DFT results

Formula; Space group; System; Theory; Remark; Result
MoCl5 adsorbed on hydroxylated bixbyite In2O3(111), with 3.4 bridging OH per nm²; -; coverage 0.56 per nm², intact; rev-vdW-DF2//r²SCAN+rVV10; "not checked against measurements; partly dissociated, with a bond stretched by over 18%; at best metastable, as a reacted form is lower in r2SCAN+rVV10; a bond of the surface opens"; Ead (negative values indicate attraction to the surface) -3.05 eV
Si; Fd-3m; Cd on Si's site at the perfect screw dislocation, Burgers vector 1/2⟨110⟩, line along ⟨110⟩, core structure: glide set, reconstructed with a double period, one defect per 15.4 Å of line; r2SCAN meta-GGA; -; "shortest interatomic distance to Cd at the core in charge state 0 2.55 Å; net atomic charge of Cd at the dislocation core from Löwdin population analysis, charge state 0 1.25 e; distance from the dislocation core center to the most stable site, q = 0 2.8 Å; excess Voronoi volume of its most stable site in the clean dislocation core, for charge state 0 4.8 %"